Crystal, Symmetry, Case, Method, Remark, Result
amorphous Ga-Zn-O with Ga:Zn = 1:1, -, "H atom (neighbours Ga at 1.59 Å (which has 4 O), Zn at 1.91 Å (3 O); nearest O at 2.83 and 2.83 Å) at an O vacancy holding one H (charge 0; as H on metal; the missing O was bonded to 2 Ga and 1 Zn; nearest metals Ga at 1.9 Å, Ga at 1.9 Å, Zn at 2.0 Å, Ga at 3.6 Å and Ga at 3.6 Å)", LAK on r²SCAN geometries, a learned potential made the glass; it may ionize in a larger cell; this form is never the stable one in HSE06, spin-up minus spin-down s-electron count in the atomic PAW sphere 0.013 electrons
Σ15 (5-12)[11-2] symmetric tilt grain boundary in fcc Ir, -, -, PBEsol with spin–orbit coupling + Landauer transport, the same calculation in r2SCAN missed its lab check, RA product 0.547 fΩ m²; mean electron reflection probability 51.6 %; Landauer–Büttiker conductance per unit area 0.9422 ×10¹⁵ S/m²
clean (111) surface of platinum, -, "one impact of a neutral 6.8 eV Xe atom, θi = 45° from the normal, impact parameters b1 = 0.44 Å and b2 = 1.89 Å (both top-layer Pt), Ts = 0 K, at F_max on the projectile", r²SCAN+rVV10 on r²SCAN geometries, "not checked against measurements; one trajectory, not a mean", potential energy referenced to the undisturbed surface and a distant projectile 2.48 eV
PH_ads → H_ads + P_ads on the (111) surface of rhodium, -, -, RPBE//rev-vdW-DF2, not checked against measurements, reaction energy with each species adsorbed separately -0.52 eV
"AlN (wurtzite), Mg content 16.7% and Zr content 16.7% of cation sites", -, "zero stress, single Al32Mg8Zr8N48 SQS, monodomain state", r²SCAN+rVV10, not checked against measurements, stiffness coefficient C11 306 GPa; stiffness coefficient C12 140 GPa; stiffness coefficient C13 122 GPa; stiffness coefficient C33 233 GPa; stiffness coefficient C44 98 GPa
reaction Mo(C6H6)* + O* → Mo* + cyclo[CH(O)CHCHCHCHCH]* on Mo(111), -, -, rev-vdW-DF2, this method puts whole depositions too far uphill, reaction energy with each species adsorbed separately 1.60 eV
silicon dioxide (SiO2), "P3121, trigonal", "cleavage along the (10-11) plane, alpha-quartz phase, O termination on both faces, corrugated cut with an interlock depth of 0.76 Å", r2SCAN meta-GGA, "the electronic state may change as the cut opens; this cut was chosen for its relaxed work, and a flat one may break fewer bonds; the indices depend on the axes' setting, which may be turned 180° about c from the usual one", energy per unit area to pull the two half-crystals rigidly apart by 0.15 Å 0.223 J/m²; energy per unit area to pull the two half-crystals rigidly apart by 0.3 Å 0.744 J/m²; energy per unit area to pull the two half-crystals rigidly apart by 0.45 Å 1.400 J/m²; energy per unit area to pull the two half-crystals rigidly apart by 0.53 Å 1.769 J/m²; energy per unit area to pull the two half-crystals rigidly apart by 0.6 Å 2.091 J/m²; energy per unit area to pull the two half-crystals rigidly apart by 0.8 Å 2.976 J/m²
gaseous InH2(PH3), -, name: dihydrido(phosphine)indium, ωB97M-V//ωB97X-D3(BJ), -, In 5p contribution to the hole orbital after ionisation without geometry relaxation 54 %; In 5s contribution to the hole orbital after ionisation without geometry relaxation 19 %; H 1s contribution to the hole orbital after ionisation without geometry relaxation 16 %; hole-orbital weight outside the occupied free-atom shells (vertical ionization) 8 %; RMS radius of the vertically ionized orbital 2.0 Å
otherwise hydrogen-terminated Si(110) surface, -, "reaction CH3* + H* → CH4(g) (recombinative desorption) at two top atoms that surface each other across a trough (Si-CH3 and Si-H), surface cell area 1.25 nm²", HSE06-D3(BJ)//r²SCAN+rVV10, r2SCAN+rVV10 missed its lab check on barriers, Ea from the start of the path 2.97 eV; reverse activation energy from the adsorbed products 1.05 eV
O-precovered Ru(10-15) (8.9 O per nm²) with adsorbed O2, -, 1.35 nm² surface supercell, optB88-vdW//rev-vdW-DF2, "the same calculation in rev-vdW-DF2 missed its lab check on clean surfaces; the layer rearranges into a higher form than its reference, and a lower one may exist; the search may have missed a lower arrangement of the layer", chemisorption or physisorption energy (negative if bound) -1.72 eV
OH-terminated amorphous TiO2 (4.1 OH nm⁻²), -, "reaction O-[C4H12NSi]* + Ti(NMe2)4 → O-Ti(NMe2)3* + [C4H12NSi]NMe2* (Ti(NMe2)4 = tetrakis(dimethylamido)titanium) at a full inhibitor layer of bis(dimethylamino)dimethylsilane (bound by SiMe2(NMe2)2 + H* → SiC4H12N* + C2H7N; 2.0 per nm²), less one molecule per cell,, 1.46 nm² surface unit cell", r²SCAN+rVV10, not checked against measurements; one patch of a glass that a learned potential made, ΔE_rxn (separated reactants → adsorbed products) -1.07 eV
single gallium atom adsorbed on a suspended GaTe monolayer, -, -, HSE06 hybrid DFT, such values missed their lab check, trap level Et − Ev (0/+) 1.63 eV; trap depth Ec − Et (0/+) 0.54 eV; defect level ε(+1/0) with respect to the vacuum level -4.09 eV
the gas-phase ion-pair formation e⁻ + Rh(NMe2)2 → Rh(NMe2)⁺ + NMe2⁻ + e⁻, -, -, PBE0-D3(BJ)//ωB97X-D3(BJ), not checked against measurements; a ground state's spin is unsure, 0 K thermochemical threshold energy 8.88 eV
anatase-type TiO2 with Si occupying 2 of the Ti sites in 8 formula units, -, "single stress-free SQS cell, C2/m, axes as in undistorted anatase, a ≤ b", PBEsol on r²SCAN+rVV10 geometries, not checked against measurements, average Born effective charge of O along the a axis -2.81 e; average Z*bb(O) -2.87 e; mean cc component of the Born effective charge tensor of O -2.59 e
Bi on Mo's site in free-standing monolayer 2H-MoS2, -, -, HSE06 hybrid DFT, "the spin is unsure; such sites, shapes and spins missed their lab check", total spin magnetisation (q = +1) 2 Bohr magnetons
gas-phase dissociative ionization e⁻ + InMe(OSiH3) → InMe + SiH3O⁺ (rearranged) + 2 e⁻, -, -, r²SCAN-D4//ωB97X-D3(BJ), not checked against measurements, 0 K thermochemical threshold energy 9.20 eV